First-principles data

compound; space group; case; functional; result
CoNi7; P-6m2; -; PBEsol+DMFT; "largest lasting moment of a d shell in the paramagnet 1.258 μB; largest instantaneous moment of a d shell 1.749 μB; mass enhancement of the quasiparticles 2.385"
Ni2Cu; P-3m1; -0.75% biaxial strain in the (0001) plane; PBEsol+DMFT; "largest lasting moment of a d shell in the paramagnet 0.286 μB; largest instantaneous moment of a d shell 1.018 μB; mass enhancement of the quasiparticles 2.140"
Ni2Ge2TeSe; P21; on the lattice of Pt2Ge2TeSe; PBEsol+DMFT; "largest lasting moment of a d shell in the paramagnet 0.065 μB; largest instantaneous moment of a d shell 1.042 μB; mass enhancement of the quasiparticles 1.212"
VSnTeS2Se; Cm; on the lattice of NbSnTeS2Se; PBEsol+DMFT; "largest lasting moment of a d shell in the paramagnet 1.135 μB; largest instantaneous moment of a d shell 2.066 μB; mass enhancement of the quasiparticles 2.044"
Ni2SiO4; Fd-3m; -; PBEsol+DMFT; "largest lasting moment of a d shell in the paramagnet 1.876 μB; largest instantaneous moment of a d shell 1.909 μB"
IrCo7; Fm-3m; -; PBEsol+DMFT; "largest lasting moment of a d shell in the paramagnet 0.991 μB; largest instantaneous moment of a d shell 1.688 μB; mass enhancement of the quasiparticles 2.215"
V2Pd3Pt3; Fmmm; -; PBEsol+DMFT; "largest lasting moment of a d shell in the paramagnet 1.402 μB; largest instantaneous moment of a d shell 2.253 μB; mass enhancement of the quasiparticles 2.166"
CuAs2PtO6; R3; -; PBEsol+DMFT; "largest lasting moment of a d shell in the paramagnet 0.909 μB; largest instantaneous moment of a d shell 0.975 μB"